Calculated properties

an isolated pair of neutral Lu and Hg atoms, lowest electronic state found, spin-unrestricted by scalar-relativistic r2SCAN → 2M_S at R = 1 Å 3, 2M_S at R = 1.1 Å 3, 2M_S at R = 1.2 Å 3, 2M_S at R = 1.3 Å 3, 2M_S at R = 1.4 Å 3, 2M_S at R = 1.5 Å 3